Computed values

PBEsol gives a neutral Nb-on-Pt antisite (next to 3 Nb and 9 Pt) in NbPt7 (space group C2/m) (32-atom cell, Pt-rich) a formation energy E_f of 2.3 eV.
r2SCAN predicts that neutral germanium on the platinum site (Ge_Pt) in HfPtGe (space group Pnma) (supercell size: 24 atoms, reference: pure elements) has a formation energy E_f of 3.1 eV.
r2SCAN gives a neutral nickel monovacancy (V_Ni) (8-fold site) in YNi4Ga6 (space group P-6m2) (supercell size: 33 atoms, reference: pure elements) a formation energy E_f of 1.2 eV.
SevenNet-l3i5+D3(BJ) (machine-learned potential) gives a neutral chlorine monovacancy (V_Cl) (3-fold site) in RbCa2Cl5 (space group Immm) (supercell size: 32 atoms, reference: pure elements) a formation energy E_f of 2.8 eV.
PBEsol predicts that a neutral hydrogen interstitial defect (H_i) in MgCd3Zn2O6 (space group Cm) (supercell size: 24 atoms, reference: pure elements) has a formation energy E_f of 0.0 eV.
PBEsol gives neutral hafnium on the chromium site (Hf_Cr) in Hf2ZrCr2N5 (space group R-3m) (supercell size: 40 atoms, reference: pure elements) a formation energy E_f of -3.2 eV.
PET-OMat-S (machine-learned potential) gives neutral iron on the scandium site (Fe_Sc) (site 2 of 5) in Sc12FeAl3 (space group P4/mmm) (supercell size: 32 atoms, reference: pure elements) a formation energy E_f of 0.6 eV.
HSE06 predicts that a neutral oxygen monovacancy (V_O) in Ba4In2O (space group P21/m) (supercell size: 28 atoms, reference: pure elements) (remark: doubtful: it includes the strain energy of another functional's geometry) has a formation energy E_f of 5.4 eV.
HSE06 predicts that a neutral bismuth monovacancy (V_Bi) in CaMg2PBi (space group P3m1) (supercell size: 45 atoms, reference: pure elements) (remark: doubtful: it includes the strain energy of another functional's geometry) has a formation energy E_f of 2.7 eV.
HSE06 predicts that a neutral nickel monovacancy (V_Ni) (site 2 of 2) in MnNi6Zn (space group P-6m2) (supercell size: 24 atoms, reference: pure elements) (remark: doubtful: it includes the strain energy of another functional's geometry) has a formation energy E_f of 1.2 eV.
r2SCAN+rVV10 predicts that neutral palladium on the nickel site (Pd_Ni) in MgScPdNi (space group F-43m) (supercell size: 32 atoms, reference: pure elements) has a formation energy E_f of -1.1 eV.
PET-OMat-S (machine-learned potential) predicts that a neutral arsenic monovacancy (V_As) in a sheet of Sb3AsS6 (supercell size: 40 atoms, reference: pure elements) has a formation energy E_f of 1.7 eV.